Calculated properties

OFR2 run on Mg3Zr2 (R-3m, rhombohedral), +3% biaxial strain in the (0001) plane, other dimensions held finished: density of states within about 0.2 eV of the Fermi energy = 0.653 states/eV per atom, strain energy = 15.97 meV/atom, average in-plane stress (σ_xx + σ_yy)/2 (tensile > 0) = 3.781 GPa
MS2 run on YCo2Si2 (I4/mmm, tetragonal) finished: density of states within about 0.2 eV of the Fermi energy = 0.333 states/eV per atom
r²SCAN run on Pd5Pb (C2/m) finished: softest optical mode frequency at q = 0 (negative if unstable) = 77.65 1/cm
PBEsol run on K2Mg2PBi (P4mm, tetragonal) (remark: doubtful) finished: m_h* (harmonic average over directions) = 0.488 m₀